Within r²SCAN+rVV10+SOC, tetragonal Pd4AuZn5 [P4/mmm, No. 123] (remark: doubtful: it includes the strain energy of another functional's geometry) is found to have an energy of formation of -0.5 eV per atom.

The (110) facet of tetragonal Y2CoAg [P4/mmm, No. 123] (7.1 Å film) was studied in HSE06, where its net moment equals 0.3 μB per atom.